1. monoclinic iron chromium selenide (FeCr2Se4) (C2/m): Boltzmann equation in r²SCAN (remark: without scattering by spins) anisotropy factor κ_lat(max)/κ_lat(min) at T = 300 K from the BTE with the r2SCAN meta-GGA 1.60, lattice thermal conductivity along the least conductive direction at 300 K (BTE, r2SCAN) 2.27 W/(m K), κl,avg at T = 300 K (r²SCAN) 3 W/(m K)
2. tetragonal yttrium gold telluride (Y5AuTe4) (I4/m): Boltzmann equation in r²SCAN (remark: without scattering by electrons; metallic, and in good metals electrons carry most of the heat; the lattice part leaves out scattering by electrons, so may be too high) anisotropy factor κ_lat(max)/κ_lat(min) at T = 300 K from the BTE with the r2SCAN meta-GGA 1.81, lattice thermal conductivity along the least conductive direction at 300 K (BTE, r2SCAN) 6.29 W/(m K), κl,avg at T = 300 K (r²SCAN) 8 W/(m K)
3. tetragonal silver mercury indium telluride (Ag3Hg2In3Te8) (P-4): Boltzmann equation in r²SCAN+rVV10 anisotropy factor κ_lat(max)/κ_lat(min) at T = 300 K from the BTE with the r2SCAN meta-GGA 1.24, lattice thermal conductivity along the least conductive direction at 300 K (BTE, r2SCAN) 0.60 W/(m K), mean relative phonon linewidth at 300 K (BTE, r2SCAN) 5.53 %, isotropically averaged lattice contribution to the thermal conductivity at 300 K (vdW-corrected r2SCAN) 0.69 W/(m K)
4. tetragonal barium indium oxide (Ba4In2O) (I4_1/amd): Boltzmann equation in r²SCAN (remark: without scattering by electrons; metallic, and in good metals electrons carry most of the heat; the lattice part leaves out scattering by electrons, so may be too high) anisotropy factor κ_lat(max)/κ_lat(min) at T = 300 K from the BTE with the r2SCAN meta-GGA 1.50, lattice thermal conductivity along the least conductive direction at 300 K (BTE, r2SCAN) 0.48 W/(m K), isotropic average of the lattice thermal conductivity tensor at 300 K (Boltzmann transport, r2SCAN meta-GGA) 0.64 W/(m K), mean phonon thermal conductivity κph at 300 K and 20 nm grain size calculated with the r2SCAN functional 0.473 W/(m K)
5. monoclinic calcium iron molybdenum oxide (Ca2FeMoO6) (P2_1/c): Boltzmann equation in r²SCAN (remark: without scattering by electrons or spins) anisotropy factor κ_lat(max)/κ_lat(min) at T = 300 K from the BTE with the r2SCAN meta-GGA 1.21, lattice thermal conductivity along the least conductive direction at 300 K (BTE, r2SCAN) 4.51 W/(m K), κl,avg at T = 300 K (r²SCAN) 4.92 W/(m K)
6. trigonal FeLaTeO6 (P-31c): Boltzmann equation in r²SCAN (remark: without scattering by spins) anisotropy factor κ_lat(max)/κ_lat(min) at T = 300 K from the BTE with the r2SCAN meta-GGA 1.18, lattice thermal conductivity along the least conductive direction at 300 K (BTE, r2SCAN) 4.90 W/(m K), κl,avg at T = 300 K (r²SCAN) 5.5 W/(m K)
7. cubic Ga8SbP7 (F-43m): Boltzmann equation in r²SCAN anisotropy factor κ_lat(max)/κ_lat(min) at T = 300 K from the BTE with the r2SCAN meta-GGA 1.00, lattice thermal conductivity along the least conductive direction at 300 K (BTE, r2SCAN) 37.01 W/(m K), mean relative phonon linewidth at 300 K (BTE, r2SCAN) 0.65 %, κl,avg at T = 300 K (r²SCAN) 37.0 W/(m K)
8. monoclinic FeCu4Ge2S7 (C2): Boltzmann equation in r²SCAN (remark: without scattering by spins) anisotropy factor κ_lat(max)/κ_lat(min) at T = 300 K from the BTE with the r2SCAN meta-GGA 1.09, lattice thermal conductivity along the least conductive direction at 300 K (BTE, r2SCAN) 6.92 W/(m K), κl,avg at T = 300 K (r²SCAN) 7.16 W/(m K)